First-principles data

Hf₀.₅Zr₀.₅O₂ in the centrosymmetric orthorhombic Pbcn structure with lanthanum substituting for 6.25% of the cations and hydrogen for 3.12% of the anions, relaxed lattice parameters and positions (zero stress), one Hf₁₅Zr₁₅La₂O₆₂H₂ SQS, no configurational averaging by r2SCAN+rVV10 => cell volume normalised by the number of cation sites 36.73 Å3
wurtzite ZnO with 16.7% Na and 16.7% Y on the cation sublattice, cell relaxed to zero stress, single Zn₃₂Na₈Y₈O₄₈ SQS, all units switched together via the layered hexagonal phase by r2SCAN+rVV10 => V_TS per cation 24.85 Å3, transition-state c/a ratio 1.304, calculated band gap E_g (at the transition state) 1.79 eV
wurtzite AlN with Mg on 16.7% of the cation sites and Ti on 16.7% of the cation sites, (0001) film at +3% biaxial strain, one quasi-random Al32Mg8Ti8N48 cell, uniform polarization reversal through the layered hexagonal structure by r2SCAN+rVV10 => V_TS per cation 19.98 Å3, transition-state c/a ratio 1.306, calculated band gap E_g (at the transition state) 0.71 eV
wz-ZnO with Zr and compensating vacancies on 2.08% and 2.08% of the cation lattice sites, respectively, fully relaxed, one Zn₄₆ZrO₄₈ SQS, lowest unconstrained polarization switching pathway found for 48 f.u. by r2SCAN+rVV10 => V_TS per cation 23.97 Å3, transition-state c/a ratio 1.586, calculated band gap E_g (at the transition state) 1.13 eV